Simulation summary

Within CCSD(T)//ωB97X-D3(BJ), the gas-phase ion-pair formation e⁻ + HfCl2(OH)2 → HfCl2(OH)⁺ + OH⁻ + e⁻ (remark: not checked against measurements) is found to have a thermochemical threshold energy at 0 K of 11.35 eV.
the gas-phase dissociative electron attachment e⁻ + GeMe2(OMe) → GeMe2 + OCH3⁻ was studied in CCSD(T)//ωB97X-D3(BJ) (remark: not checked against measurements; a structure keeps a stray imaginary mode), where its thermochemical threshold energy at 0 K equals 1.19 eV.
Within ωB97M-V//ωB97X-D3(BJ), the electron-induced heterolytic cleavage CrS2 → CrS⁺ + S⁻ in the gas phase (remark: not checked against measurements; unsure, as CCSD(T) disagrees; spin-contaminated) is found to have a thermochemical threshold energy at 0 K of 8.58 eV.
the gas-phase dissociative electron attachment e⁻ + CF2=CFCH=CH2 → CF2CFCHCH + H⁻ (parent molecule: 1,1,2-trifluoro-1,3-butadiene) was studied in CCSD(T)//ωB97X-D3(BJ) (remark: not checked against measurements), where its thermochemical threshold energy at 0 K equals 4.10 eV.
Within B2GP-PLYP-D3(BJ)//ωB97X-D3(BJ), electron-impact ion-pair formation of I⁺ and Cl⁻ from gas-phase ICl (remark: not checked against measurements) is found to have a thermochemical threshold energy at 0 K of 8.72 eV.
the polar dissociation of an isolated Pt(CO)2(OH2) molecule to Pt(CO)2⁻ and H2O⁺ by electron impact was studied in ωB97M-V//ωB97X-D3(BJ) (remark: not checked against measurements), where its thermochemical threshold energy at 0 K equals 11.74 eV.
Within PBE0-D3(BJ)//ωB97X-D3(BJ), the gas-phase dissociative electron attachment e⁻ + PCl2(OtBu) → PCl2 + OtBu⁻ (remark: not checked against measurements) is found to have a thermochemical threshold energy at 0 K of 1.83 eV.
dissociative electron capture by gaseous MoF(OH) to form the MoF⁻ anion and neutral OH was studied in ωB97M-V//ωB97X-D3(BJ) (remark: not checked against measurements; a ground state's spin is unsure), where its thermochemical threshold energy at 0 K equals 3.29 eV.
Within PBE0-D3(BJ)//ωB97X-D3(BJ), the gas-phase dissociative ionization e⁻ + SH(NEt2) → SH + NEt2⁺ (rearranged) + 2 e⁻ (remark: not checked against measurements) is found to have a thermochemical threshold energy at 0 K of 7.58 eV.
the electron-attachment-induced cleavage of vapor-phase RuFCl2 into neutral RuCl2 and the atomic fluorine anion was studied in ωB97M-V//ωB97X-D3(BJ) (remark: not checked against measurements), where its thermochemical threshold energy at 0 K equals -0.08 eV.
Within r2SCAN-D4//ωB97X-D3(BJ), the dissociative attachment of a free electron to RhF2(OH) (gas phase, products RhF(OH)⁻ and F) (remark: not checked against measurements) is found to have a thermochemical threshold energy at 0 K of 1.30 eV.
Within ωB97M-V//ωB97X-D3(BJ), the gas-phase DI channel e⁻ + SnOCl → 2e⁻ + SnO⁺ + Cl (remark: not checked against measurements) is found to have a thermochemical threshold energy at 0 K of 11.45 eV.
the gas-phase ion-pair formation e⁻ + CClBr → CCl⁺ + Br⁻ + e⁻ was studied in r2SCAN-D4//ωB97X-D3(BJ) (remark: not checked against measurements), where its thermochemical threshold energy at 0 K equals 8.49 eV.
dissociative electron ionisation of an isolated IrO2Cl2 molecule giving neutral IrOCl2, O⁺ and 2 outgoing electrons was studied in PBE0-D3(BJ)//ωB97X-D3(BJ) (remark: not checked against measurements), where its thermochemical threshold energy at 0 K equals 16.93 eV.
the dissociative attachment of a free electron to SiH(NH2) (gas phase, products Si(NH2)⁻ and H) was studied in PBE0-D3(BJ)//ωB97X-D3(BJ) (remark: not checked against measurements; a ground state's spin is unsure), where its thermochemical threshold energy at 0 K equals 2.93 eV.
the gas-phase dissociative ionization e⁻ + RuHCl3 → RuHCl2 + Cl⁺ + 2 e⁻ was studied in r2SCAN-D4//ωB97X-D3(BJ) (remark: not checked against measurements; a ground state's spin is unsure), where its thermochemical threshold energy at 0 K equals 15.68 eV.
Within r2SCAN-D4//ωB97X-D3(BJ), the gas-phase dissociative ionization e⁻ + C5F12 → CF3CFCF2CF2CF3 + F⁺ + 2 e⁻ (parent molecule: perfluoropentane) is found to have a thermochemical threshold energy at 0 K of 22.26 eV.
the electron-induced heterolytic cleavage AlCl2(NH2) → AlCl(NH2)⁺ + Cl⁻ in the gas phase was studied in ωB97M-V//ωB97X-D3(BJ) (remark: not checked against measurements), where its thermochemical threshold energy at 0 K equals 8.76 eV.
the gas-phase dissociative ionization e⁻ + InMe2(NHtBu) → InMe2⁺ + NHtBu + 2 e⁻ was studied in ωB97M-V//ωB97X-D3(BJ) (remark: not checked against measurements), where its thermochemical threshold energy at 0 K equals 8.85 eV.
Within CCSD(T)//ωB97X-D3(BJ), the gas-phase dissociative electron attachment e⁻ + PhCOOH → C7H5O2 (SMILES [O]C(=O)c1ccccc1) + H⁻ (parent molecule: benzoic acid) (remark: not checked against measurements) is found to have a thermochemical threshold energy at 0 K of 3.95 eV.
Within ωB97M-V//ωB97X-D3(BJ), the gas-phase dissociative ionization e⁻ + Nb(NMe2)2 → Nb(NMe2)⁺ + NMe2 + 2 e⁻ (remark: not checked against measurements) is found to have a thermochemical threshold energy at 0 K of 9.48 eV.
dissociative electron ionisation of an isolated SbH2I molecule giving neutral SbH2, I⁺ and 2 outgoing electrons was studied in PBE0-D3(BJ)//ωB97X-D3(BJ) (remark: not checked against measurements), where its thermochemical threshold energy at 0 K equals 12.52 eV.
the electron-induced heterolytic cleavage RhBr(CO)2 → Rh(CO)2⁺ + Br⁻ in the gas phase was studied in ωB97M-V//ωB97X-D3(BJ) (remark: not checked against measurements; a ground state's spin is unsure), where its thermochemical threshold energy at 0 K equals 7.52 eV.
the gas-phase dissociative ionization e⁻ + SnMe2(NH2) → SnMe2⁺ + NH2 + 2 e⁻ was studied in B2GP-PLYP-D3(BJ)//ωB97X-D3(BJ) (remark: not checked against measurements), where its thermochemical threshold energy at 0 K equals 9.72 eV.